Relaxed structures from a DFT study of interstitial O near the interface of amorphous HfO2 on amorphous Al2O3

They can include metastable forms and reference structures, such as a clean host or a free molecule. Learned potentials proposed many of the starting structures, and made any amorphous part.

A periodic cell (Al52Hf40O159), relaxed in r2SCAN:
251
Lattice="11 0 0 0 11 0 0 0 23.3476" pbc="T T T"
Al 3.314 7.153 0.021
O 0.767 4.506 0.154
Hf 0.058 6.546 0.25
Hf 1.211 9.495 0.336
Hf 4.715 2.284 0.444
O 2.437 0.163 0.53
O 9.684 3.071 0.514
O 3.762 5.451 0.54
O 7.118 7.26 0.605
Hf 8.188 1.83 0.802
Hf 4.526 9.98 0.969
Hf 8.073 8.935 1.096
O 1.754 7.6 1.167
O 10.059 8.222 1.157
O 4.432 7.828 1.322
O 8.604 10.974 1.475
O 7.489 4.983 1.574
O 1.003 1.937 1.675
Hf 5.37 5.827 1.848
O 6.323 9.82 1.802
O 5.08 3.762 1.948
O 4.422 1.149 2.015
O 10.2 5.64 2.015
Hf 0.083 3.767 2.156
O 0.9 9.854 2.348
O 7.069 1.772 2.609
O 3.453 9.939 2.655
Hf 2.364 0.731 2.751
O 1.654 4.42 3.043
Hf 2.894 8.007 3.068
Hf 10.666 8.342 3.151
O 8.448 9.039 3.173
Hf 8.439 5.273 3.315
O 3.91 6.297 3.323
Hf 7.384 10.902 3.361
O 9.547 3.487 3.529
O 6.613 6.479 3.473
Hf 5.291 2.653 3.662
O 1.18 7.182 3.704
O 3.475 1.86 4.126
O 9.419 6.968 4.184
O 7.087 3.987 4.327
O 1.252 0.889 4.417
O 8.956 0.577 4.473
O 4.505 4.252 4.609
Hf 2.596 5.186 4.6
Hf 7.454 7.939 4.732
O 6.351 9.764 4.717
Hf 8.378 2.528 5.044
O 3.197 8.538 4.957
O 10.763 9.182 4.969
O 6.442 1.582 5.147
Hf 10.757 0.141 5.453
O 1.885 3.548 5.563
Hf 5.703 5.565 5.662
O 7.731 6.066 5.763
O 5.732 7.595 5.84
Hf 4.632 9.311 5.998
O 4.167 0.291 6.065
Hf 2.624 1.669 6.088
O 10.051 5.115 6.127
O 1.327 6.083 6.054
Hf 10.517 7.207 6.089
O 10.268 2.106 6.166
O 8.566 8.617 6.226
O 3.806 5.87 6.501
O 1.407 0.067 6.8
O 8.085 3.21 6.898
O 4.334 2.857 6.994
Hf 0.635 4.178 7.023
Hf 5.638 1.278 7.182
O 0.915 8.249 7.294
O 9.884 10.648 7.378
O 7.714 0.845 7.496
O 6.267 5.049 7.549
Hf 8.418 5.14 7.493
Hf 7.913 9.853 7.583
Hf 2.549 6.998 7.654
O 5.87 10.133 7.669
O 1.601 2.475 7.823
O 3.698 8.729 7.819
O 9.603 6.949 7.869
Hf 9.406 1.833 8.066
Hf 0.618 9.987 8.314
O 10.06 3.836 8.41
O 1.462 5.408 8.426
O 3.876 0.833 8.638
Hf 4.864 4.074 8.64
O 5.997 2.403 8.912
O 10.97 0.871 9.33
O 4.099 5.937 9.36
O 8.388 9.251 9.369
Hf 4.307 9.973 9.378
O 8.378 5.516 9.543
Hf 2.214 1.723 9.602
O 3.159 3.572 9.7
O 2.115 10.411 9.687
Hf 9.463 7.347 9.886
O 2.243 7.397 9.944
O 10.994 8.737 9.875
O 8.817 2.219 9.97
O 5.778 8.462 10.02
Hf 2.138 5.294 10.31
O 5.893 10.966 10.359
O 0.781 3.799 10.54
Hf 9.573 4.083 10.516
O 5.593 3.996 10.793
Hf 5.635 1.904 10.866
Hf 4.491 7.203 10.908
O 10.541 6.024 11.027
Hf 7.246 9.606 11.063
Hf 10.153 0.904 11.244
O 3.75 1.499 11.229
Hf 1.562 9.072 11.246
O 3.658 9.072 11.216
O 1.306 1.482 11.549
O 8.365 7.861 11.491
O 8.224 0.294 11.751
O 8.223 4.424 12.029
O 6.101 6.507 12.036
O 10.98 10.249 12.016
O 10.16 2.717 12.103
Al 6.496 4.766 12.051
O 3.066 6.069 12.064
Al 0.876 3.182 12.214
O 0.553 7.85 12.627
Al 2.754 1.213 12.705
O 6.452 2.068 12.708
Al 10.699 6.236 12.84
Al 7.472 7.322 12.976
O 6.833 9.095 13.001
O 0.62 4.729 13.122
O 2.12 10.431 13.162
Al 8.104 1.322 13.33
O 2.26 2.895 13.35
O 9.013 6.296 13.568
O 4.227 0.627 13.662
O 9.789 0.722 13.688
O 6.57 4.574 13.841
Al 2.851 6.51 13.794
Al 0.308 10.671 13.821
O 1.049 7.171 13.859
Al 8.348 4.524 13.967
O 3.585 8.174 13.98
Al 5.609 1.53 14.203
Al 3.563 9.989 14.241
O 8.623 2.798 14.295
O 7.012 0.468 14.535
O 4.451 5.88 14.48
Al 1.531 3.986 14.704
O 6.771 7.297 14.744
Al 6.846 9.706 14.674
O 0.865 1.175 14.854
Al 10.207 2.089 14.912
Al 4.944 7.556 15.038
Al 5.412 4.595 15.145
O 2.111 5.621 15.195
O 10.813 9.634 15.174
O 5.191 9.488 15.304
O 5.227 2.8 15.389
O 10.837 3.761 15.373
O 8.235 9.157 15.621
O 8.411 5.163 15.801
O 3.029 10.72 15.774
Al 8.219 7.274 15.89
O 2.404 3.089 16.013
Al 2.168 1.259 16.054
O 9.986 7.037 16.197
O 9.66 1.184 16.331
Al 9.354 10.381 16.338
Al 10.233 5.139 16.441
Al 0.091 8.408 16.42
O 4.354 7.331 16.693
O 5.854 4.858 16.898
Al 2.252 6.171 16.88
Al 4.348 10.255 16.988
O 1.641 7.863 17.128
Al 5.507 2.37 17.153
O 5.278 0.701 17.259
Al 7.642 4.621 17.343
O 7.249 2.808 17.377
O 0.694 5.464 17.387
O 7.381 7.144 17.494
Al 8.525 1.619 17.573
O 10.393 9.649 17.6
O 8.043 10.935 17.623
O 2.469 1.471 17.768
Al 2.54 3.308 17.801
Al 5.643 7.606 17.831
O 9.562 4.331 17.937
O 3.187 5.128 17.967
O 5.55 9.326 18.042
O 2.978 10.018 18.208
O 4.411 3.118 18.419
Al 4.912 4.95 18.471
Al 2.12 8.608 18.668
Al 6.91 10.207 18.715
O 1.154 3.491 18.956
O 9.153 2.017 19.144
Al 0.146 5.006 19.055
O 7.612 5.096 19.085
O 5.343 6.562 19.189
Al 10.7 10.324 19.219
Al 2.694 0.452 19.265
Al 8.021 6.934 19.283
O 9.74 6.826 19.519
O 7.672 8.817 19.528
O 0.864 0.573 19.583
Al 8.814 3.804 19.591
O 0.686 8.937 19.663
O 3.068 7.884 19.938
O 1.125 6.213 19.975
O 6.718 0.399 20.092
Al 1.002 2.253 20.205
O 2.757 1.956 20.292
O 5.354 4.413 20.272
Al 3.978 3.182 20.395
O 9.458 10.736 20.383
Al 8.279 1.248 20.533
Al 0.015 7.52 20.462
O 3.798 10.616 20.543
O 10.255 4.207 20.555
Al 2.7 6.281 20.78
O 7.831 3.008 20.854
Al 5.732 6.072 20.988
O 7.287 6.947 21.029
O 2.994 4.508 21.136
Al 3.994 8.86 21.136
Al 7.264 8.687 21.238
Al 5.299 0.287 21.259
O 5.078 2.22 21.419
Al 6.388 3.471 21.641
O 5.678 9.352 21.551
O 4.336 6.953 21.721
O 0.495 2.405 21.915
Al 9.565 10.604 22.131
O 0.073 8.079 22.168
O 8.508 0.996 22.306
Al 10.39 3.864 22.357
O 6.389 5.077 22.415
O 1.95 6.342 22.428
O 8.403 9.297 22.449
O 9.455 5.537 22.723
O 3.124 8.959 22.772
Al 2.52 4.559 22.91
O 0.095 10.945 22.889
O 5.193 0.386 23.039
O 2.846 2.797 23.242
Al 1.369 1.552 23.285
O 6.641 2.713 23.296
Al 7.779 5.735 23.308

A periodic cell (Al52Hf40O159), relaxed in r2SCAN:
251
Lattice="11 0 0 0 11 0 0 0 23.3476" pbc="T T T"
Al 3.311 7.175 0.017
O 0.76 4.53 0.151
Hf 0.047 6.566 0.262
Hf 1.204 9.519 0.321
Hf 4.703 2.312 0.447
O 2.43 0.184 0.513
O 9.676 3.089 0.508
O 3.76 5.467 0.525
O 7.1 7.265 0.635
Hf 8.174 1.853 0.813
Hf 4.511 10.006 0.969
Hf 8.047 8.955 1.092
O 1.745 7.628 1.159
O 10.018 8.218 1.154
O 4.421 7.84 1.326
O 8.59 10.989 1.471
O 7.478 4.977 1.582
O 0.998 1.952 1.667
Hf 5.359 5.837 1.847
O 6.3 9.84 1.816
O 4.401 1.156 2.005
O 5.062 3.77 1.96
O 10.181 5.632 2.008
Hf 0.072 3.775 2.151
O 0.855 9.896 2.32
O 7.046 1.772 2.606
O 3.413 9.94 2.64
Hf 2.345 0.737 2.744
O 1.642 4.428 3.041
Hf 2.881 7.999 3.063
Hf 10.642 8.393 3.138
O 8.422 9.051 3.172
Hf 8.429 5.26 3.322
O 3.892 6.283 3.315
Hf 7.362 10.907 3.385
O 9.535 3.47 3.516
O 6.59 6.462 3.484
Hf 5.289 2.637 3.664
O 1.144 7.224 3.676
O 3.483 1.825 4.131
O 9.397 6.967 4.154
O 7.08 3.967 4.335
O 1.244 0.884 4.419
O 8.954 0.579 4.476
O 4.501 4.226 4.62
Hf 2.603 5.156 4.607
Hf 7.439 7.928 4.724
O 6.352 9.752 4.747
O 3.185 8.533 4.949
Hf 8.376 2.521 5.049
O 10.73 9.192 4.961
O 6.448 1.544 5.134
Hf 10.754 0.132 5.462
O 1.902 3.5 5.548
Hf 5.687 5.553 5.661
O 7.725 6.047 5.757
O 5.738 7.582 5.854
O 1.267 6.044 5.997
Hf 10.464 7.153 6.042
Hf 4.614 9.268 6.024
O 4.173 0.255 6.075
Hf 2.631 1.626 6.085
O 10.008 5.039 6.082
O 10.276 2.104 6.187
O 8.575 8.573 6.218
O 3.777 5.898 6.443
O 1.408 0.014 6.787
O 8.061 3.151 6.917
O 4.345 2.812 7.025
Hf 0.6 4.079 6.97
Hf 5.623 1.235 7.205
O 0.846 8.217 7.251
O 9.87 10.64 7.384
O 7.69 0.806 7.527
O 6.248 5.014 7.534
Hf 8.398 5.085 7.479
Hf 2.448 6.963 7.6
Hf 7.897 9.818 7.557
O 5.858 10.068 7.694
O 1.602 2.393 7.813
O 9.588 6.861 7.835
O 3.663 8.663 7.824
Hf 9.39 1.786 8.087
O 1.583 5.225 8.303
Hf 0.619 9.95 8.312
O 10.057 3.794 8.411
O 3.888 0.735 8.659
Hf 4.893 4.047 8.7
O 5.997 2.346 8.949
O 10.978 0.816 9.348
O 8.337 9.184 9.332
Hf 4.284 9.854 9.403
O 8.347 5.445 9.54
O 4.16 5.907 9.46
Hf 2.245 1.629 9.579
O 3.183 3.485 9.667
O 2.091 10.322 9.696
O 1.961 7.243 9.773
Hf 9.402 7.291 9.832
O 10.89 8.734 9.858
O 8.841 2.175 9.993
O 5.803 8.427 10.11
Hf 2.196 5.247 10.23
O 5.864 10.896 10.441
Hf 9.588 4.03 10.515
O 0.776 3.826 10.555
O 5.637 3.951 10.827
Hf 5.65 1.844 10.883
O 10.494 6.039 10.999
Hf 4.653 7.107 11.073
O 3.511 8.847 11.084
Hf 7.296 9.588 11.078
O 3.755 1.493 11.223
Hf 1.449 8.784 11.217
Hf 10.245 0.817 11.281
O 1.328 1.463 11.549
O 8.431 7.852 11.487
O 8.294 0.263 11.756
O 3.136 5.939 11.985
O 10.196 2.667 12.104
O 8.301 4.386 12.094
Al 6.573 4.659 12.099
O 6.297 6.413 12.058
O 0.056 10.107 12.101
Al 0.895 3.18 12.206
Al 2.782 1.236 12.705
O 6.548 2.086 12.696
Al 10.723 6.238 12.75
O 1.073 7.419 12.811
Al 7.593 7.304 12.994
O 7.015 9.079 13.034
O 0.658 4.767 13.118
O 4.643 8.051 13.221
Al 8.184 1.31 13.321
O 2.184 10.557 13.291
O 2.248 2.902 13.369
O 4.334 0.694 13.608
O 9.098 6.303 13.584
Al 2.609 6.495 13.587
O 9.871 0.707 13.693
O 6.588 4.518 13.901
Al 0.392 10.665 13.884
Al 8.388 4.506 14.018
O 3.33 8.212 13.951
Al 5.705 1.572 14.194
O 8.666 2.775 14.32
Al 3.649 10.145 14.277
O 7.065 0.468 14.537
O 4.326 5.789 14.468
Al 1.515 4.06 14.694
Al 6.858 9.706 14.676
O 6.826 7.237 14.756
O 0.879 1.205 14.943
Al 10.247 2.089 14.94
Al 4.999 7.43 14.934
O 1.91 5.826 15.093
Al 5.363 4.559 15.153
O 5.165 9.493 15.248
O 10.86 9.616 15.213
O 5.24 2.745 15.449
O 10.845 3.789 15.373
O 8.231 9.165 15.66
O 8.452 5.168 15.815
O 3.159 10.898 15.8
Al 8.239 7.288 15.912
O 2.433 3.219 16.005
Al 2.212 1.379 16.063
O 10.003 7.061 16.222
O 9.673 1.197 16.351
Al 9.329 10.406 16.378
Al 10.266 5.169 16.454
Al 0.074 8.442 16.508
O 4.348 7.313 16.594
Al 2.293 6.25 16.817
O 5.857 4.881 16.886
Al 4.355 10.309 17.035
O 1.653 7.919 17.148
Al 5.538 2.361 17.22
Al 7.641 4.67 17.347
O 7.271 2.848 17.398
O 0.747 5.498 17.371
O 5.377 0.679 17.48
O 7.374 7.142 17.486
Al 8.547 1.657 17.59
O 10.366 9.679 17.642
O 8.033 10.983 17.626
O 2.518 1.568 17.768
Al 2.557 3.405 17.801
Al 5.621 7.591 17.768
O 3.214 5.183 17.914
O 9.608 4.389 17.965
O 5.515 9.299 17.994
O 2.95 10.08 18.196
O 4.426 3.162 18.431
Al 4.925 4.975 18.471
Al 2.118 8.662 18.692
Al 6.808 10.307 18.663
O 1.183 3.545 18.964
Al 0.173 5.044 19.043
O 7.623 5.137 19.086
O 9.168 2.06 19.16
O 5.329 6.59 19.16
Al 10.696 10.376 19.245
Al 2.695 0.515 19.263
Al 8.001 7.006 19.275
O 0.862 0.638 19.549
O 9.718 6.932 19.523
O 7.61 8.9 19.481
Al 8.829 3.855 19.603
O 0.696 8.999 19.692
O 3.077 7.926 19.936
O 1.118 6.274 19.964
O 6.709 0.449 20.105
Al 1.002 2.305 20.207
O 2.755 1.995 20.311
O 5.356 4.454 20.279
Al 3.978 3.222 20.408
O 9.457 10.779 20.404
Al 8.276 1.286 20.542
Al 0.005 7.573 20.474
O 3.799 10.655 20.528
O 10.275 4.256 20.558
Al 2.695 6.324 20.779
O 7.843 3.052 20.865
Al 5.734 6.114 20.983
O 7.265 7.018 21.001
O 2.982 4.548 21.121
Al 3.994 8.899 21.139
Al 7.251 8.761 21.196
Al 5.294 0.329 21.267
O 5.078 2.262 21.429
O 5.666 9.399 21.561
Al 6.395 3.51 21.651
O 4.332 6.984 21.714
O 0.484 2.432 21.912
O 0.076 8.117 22.183
Al 9.544 10.637 22.153
O 8.482 1.026 22.317
Al 10.383 3.892 22.359
O 6.405 5.122 22.407
O 1.943 6.369 22.424
O 8.383 9.323 22.443
O 9.446 5.565 22.724
O 3.124 8.983 22.769
Al 2.51 4.585 22.901
O 0.085 10.977 22.886
O 5.185 0.418 23.044
O 2.837 2.823 23.229
Al 1.359 1.573 23.277
O 6.632 2.75 23.305
Al 7.78 5.751 23.336

A periodic cell (Al52Hf40O159), relaxed in r2SCAN:
251
Lattice="11 0 0 0 11 0 0 0 23.3476" pbc="T T T"
Al 7.785 5.733 -0.001
Al 3.303 7.175 0.013
O 0.759 4.526 0.15
Hf 0.051 6.563 0.249
Hf 1.186 9.514 0.341
Hf 4.7 2.31 0.439
O 2.415 0.181 0.53
O 9.675 3.087 0.511
O 3.757 5.466 0.521
O 7.132 7.262 0.632
Hf 8.175 1.849 0.807
Hf 4.523 10 0.969
Hf 8.075 8.952 1.087
O 1.749 7.613 1.16
O 10.06 8.24 1.157
O 4.428 7.837 1.317
O 8.606 10.988 1.471
O 7.484 4.972 1.597
O 0.995 1.95 1.679
Hf 5.36 5.829 1.846
O 6.323 9.835 1.797
O 4.404 1.16 2.004
O 5.066 3.767 1.954
O 10.188 5.65 2.016
Hf 0.078 3.779 2.152
O 0.884 9.869 2.355
O 7.058 1.766 2.607
O 3.44 9.941 2.647
Hf 2.351 0.729 2.751
O 1.648 4.415 3.048
Hf 2.899 8 3.059
Hf 10.667 8.339 3.157
O 8.449 9.036 3.171
Hf 8.438 5.265 3.339
O 3.908 6.282 3.309
Hf 7.393 10.899 3.373
O 9.553 3.485 3.541
O 6.603 6.46 3.498
Hf 5.293 2.635 3.656
O 1.185 7.183 3.693
O 3.484 1.834 4.131
O 9.426 6.962 4.191
O 7.093 3.966 4.349
O 1.264 0.86 4.444
O 8.976 0.568 4.483
O 4.516 4.231 4.601
Hf 2.608 5.164 4.606
Hf 7.468 7.932 4.738
O 6.356 9.743 4.711
O 3.214 8.521 4.947
O 10.769 9.158 4.986
O 6.466 1.548 5.141
Hf 8.399 2.514 5.064
Hf 10.769 0.109 5.485
O 1.909 3.515 5.57
Hf 5.728 5.546 5.636
O 7.758 6.044 5.762
O 5.762 7.576 5.86
O 1.319 6.048 6.044
Hf 4.645 9.273 6.004
O 4.185 0.254 6.056
Hf 2.636 1.623 6.087
O 10.048 5.082 6.143
Hf 10.513 7.178 6.11
O 10.291 2.087 6.198
O 8.575 8.597 6.241
O 3.814 5.862 6.444
O 1.424 0.015 6.827
O 8.099 3.173 6.922
O 4.353 2.807 6.975
Hf 0.633 4.122 7.013
Hf 5.667 1.225 7.161
O 0.922 8.201 7.312
O 9.908 10.613 7.402
O 7.741 0.808 7.507
O 6.282 5.009 7.525
Hf 8.427 5.11 7.51
Hf 2.562 6.942 7.645
Hf 7.938 9.818 7.617
O 5.891 10.108 7.668
O 1.605 2.422 7.824
O 3.714 8.682 7.825
O 9.601 6.921 7.895
Hf 9.425 1.8 8.101
O 10.065 3.806 8.437
O 1.503 5.326 8.4
Hf 0.644 9.928 8.35
O 3.879 0.78 8.622
Hf 4.883 4.01 8.598
O 6.016 2.342 8.9
O 4.128 5.883 9.243
O 10.986 0.803 9.368
O 8.439 9.255 9.409
Hf 4.307 9.928 9.385
Hf 2.227 1.637 9.579
O 8.393 5.476 9.572
O 3.193 3.498 9.68
O 2.143 10.337 9.714
O 2.267 7.294 9.913
Hf 9.466 7.302 9.934
O 0.025 8.656 9.914
O 8.868 2.179 10.021
O 5.838 8.443 9.97
Hf 2.2 5.217 10.283
O 5.885 10.933 10.384
O 0.793 3.776 10.53
Hf 9.593 4.064 10.561
O 5.625 3.972 10.761
Hf 4.573 7.128 10.79
Hf 5.633 1.879 10.851
O 10.505 6.034 11.146
Hf 7.258 9.591 11.076
O 3.751 1.455 11.209
O 3.675 8.946 11.196
Hf 10.189 0.839 11.297
Hf 1.551 8.895 11.312
O 1.313 1.41 11.544
O 8.366 7.863 11.512
O 8.239 0.268 11.775
Al 6.491 4.735 12.049
O 3.321 5.895 11.959
O 6.139 6.483 12.017
O 10.212 2.694 12.137
O 8.22 4.397 12.073
O 10.986 10.103 12.095
Al 0.933 3.125 12.178
Al 2.774 1.134 12.681
O 6.462 2.071 12.693
O 1.249 7.418 12.716
Al 10.838 6.252 12.973
Al 7.479 7.304 12.989
O 6.818 9.068 13.015
O 0.813 4.718 13.057
O 2.131 10.422 13.216
Al 8.108 1.313 13.333
O 2.284 2.796 13.35
Al 2.785 6.626 13.487
O 4.283 0.572 13.605
O 9.039 6.323 13.586
O 9.814 0.713 13.676
O 6.506 4.578 13.855
Al 0.32 10.634 13.873
Al 8.318 4.529 13.984
O 3.58 8.17 13.964
Al 5.614 1.528 14.173
O 8.604 2.791 14.297
Al 3.587 9.995 14.26
O 7 0.462 14.531
Al 1.519 3.946 14.617
O 4.199 5.789 14.58
Al 6.788 9.706 14.669
O 6.671 7.246 14.759
O 0.852 1.165 14.903
Al 10.203 2.093 14.904
O 0.401 6.4 14.941
O 1.844 5.936 15.009
Al 4.853 7.497 15.049
Al 5.327 4.558 15.146
O 10.776 9.569 15.181
O 10.855 3.755 15.316
O 5.15 9.461 15.34
O 5.197 2.744 15.405
O 8.164 9.163 15.621
O 8.425 5.185 15.769
O 3.088 10.826 15.765
Al 8.097 7.315 15.95
Al 2.187 1.34 16.031
O 2.438 3.213 15.962
O 9.63 1.179 16.306
Al 10.314 5.287 16.345
Al 9.297 10.382 16.351
O 9.772 7.137 16.509
Al 0.007 8.394 16.493
O 4.178 7.316 16.706
O 5.851 4.866 16.863
Al 2.372 6.335 16.906
Al 4.306 10.313 17.026
Al 5.523 2.359 17.176
O 1.595 7.944 17.177
O 7.26 2.83 17.335
Al 7.668 4.632 17.294
O 0.804 5.511 17.319
O 5.341 0.681 17.403
O 7.214 7.191 17.503
Al 8.518 1.632 17.556
O 10.368 9.72 17.616
O 7.998 10.962 17.607
O 2.509 1.569 17.73
Al 2.551 3.402 17.768
O 9.636 4.428 17.91
O 3.237 5.147 17.909
Al 5.499 7.617 17.859
O 5.431 9.323 18.071
O 2.904 10.105 18.199
O 4.443 3.139 18.426
Al 4.958 4.937 18.474
Al 2.058 8.703 18.708
Al 6.79 10.296 18.669
O 1.182 3.548 18.925
Al 0.175 5.044 18.974
O 7.609 5.128 19.021
O 9.128 2.073 19.119
O 5.247 6.558 19.2
Al 7.97 7.01 19.243
Al 10.67 10.404 19.222
Al 2.667 0.538 19.256
O 0.837 0.669 19.536
O 7.603 8.908 19.485
Al 8.838 3.869 19.567
O 9.673 6.923 19.554
O 0.642 9.021 19.71
O 1.102 6.281 19.929
O 3.041 7.953 19.935
O 6.688 0.467 20.087
Al 0.979 2.339 20.198
O 2.737 2.017 20.292
O 5.377 4.431 20.289
Al 3.979 3.22 20.401
O 9.436 10.81 20.388
Al 8.26 1.304 20.525
O 10.296 4.226 20.529
Al 10.975 7.569 20.467
O 3.774 10.673 20.532
Al 2.676 6.333 20.763
O 7.859 3.078 20.862
Al 5.702 6.104 21.001
O 7.226 7.007 20.97
O 2.988 4.557 21.109
Al 3.968 8.917 21.14
Al 7.236 8.748 21.195
Al 5.28 0.334 21.26
O 5.07 2.261 21.434
O 5.652 9.403 21.547
Al 6.399 3.51 21.65
O 4.308 6.994 21.715
O 0.48 2.427 21.916
Al 9.532 10.646 22.133
O 0.065 8.097 22.18
O 8.463 1.029 22.307
Al 10.377 3.885 22.349
O 6.392 5.123 22.426
O 1.932 6.363 22.413
O 8.382 9.319 22.43
O 9.444 5.547 22.717
O 3.108 8.988 22.776
Al 2.508 4.584 22.891
O 0.069 10.966 22.888
O 5.176 0.416 23.04
O 2.832 2.821 23.225
Al 1.353 1.572 23.284
O 6.631 2.749 23.303
